First-principles data

Compound; Space group; Case; Theory; Remark; Result
La2PdSb2; P63/mmc; at 1.5 GPa; vdW-DF-cx; -; volume 28.1 Å³/atom
TlCu3Se2; C2/m; +3% (001) biaxial strain; r²SCAN+SOC; -; volume 20.1 Å³/atom
Ba3SnO5; P-43m; -; DD-RSH-CAM; -; theoretical smallest direct gap 3.838 eV
Ni3Pd3Sn2; P21/m; sheared by +1.5% between the [001] and [010] axes; SG4; -; "density of states within about 0.4 eV of the Fermi level 0.696 states/eV per atom; energy relative to the unstrained cell 0.657 meV/atom; shear stress 0.980 GPa"
Ni5In2; Cccm; +3% (001) biaxial strain; DFT (LDA); -; density of states within about 0.4 eV of the Fermi level 1.111 states/eV per atom
Ba3TiAl2O9; P-3m1; -; GAM; -; density of states within about 0.4 eV of the Fermi level 0.759 states/eV per atom
LiMnSb; P4/nmm; -; WC; "not the ground state; doubtful: it includes the strain energy of another functional's geometry"; energy of formation -0.01 eV/atom
Rb2SnSeTe; P21/m; -; r²SCAN50; doubtful; "onset of strong absorption (10 per μm) 3.443 eV; reflectance at 589 nm 14.98 %"
CoPd3Sn4; P-3m1; -; r²SCAN+rVV10; -; energy of formation -0.36 eV/atom
HfOS; P213; +1.5% uniaxial strain along [001]; DFT (PBEsol); -; volume 15.1 Å³/atom
KLaCl4; P4/mmm; -; LDA+SOC; -; energy of formation -2.49 eV/atom
Cs3RbK2As2; P3m1; -; hybrid DFT (HSE06); -; theoretical band gap 0.55 eV